NaIn (Fd-3m) / r²SCAN, Reuss's bound at 300 K / Reuss bulk modulus at 300 K by r2SCAN 24.7 GPa
Os1 Sb1 Ta1 (F-43m, cubic) / r²SCAN, Reuss's bound at 300 K / Reuss bulk modulus at 300 K by r2SCAN 201 GPa
Bi1 Ni4 Pb3 Zr4 (P-43m, cubic) / r²SCAN, Reuss's bound at 300 K / Reuss bulk modulus at 300 K by r2SCAN 117 GPa
F1 H1 Sr1 (P-62m, hexagonal) / r²SCAN, Reuss's bound at 300 K / Reuss bulk modulus at 300 K by r2SCAN 54 GPa
AuAl9 (Cmcm) / r²SCAN, Reuss's bound at 300 K / Reuss bulk modulus at 300 K by r2SCAN 89.8 GPa
Ag1 F5 Li4 (C2/m, monoclinic) / r²SCAN, Reuss's bound at 300 K / Reuss bulk modulus at 300 K by r2SCAN 39.6 GPa
Be2 Ca1 P2 (P-3m1, trigonal) / r²SCAN, Reuss's bound at 300 K / Reuss bulk modulus at 300 K by r2SCAN 81 GPa
BeB2S4 (I-42m) / r²SCAN, Reuss's bound at 300 K / Reuss bulk modulus at 300 K by r2SCAN 96 GPa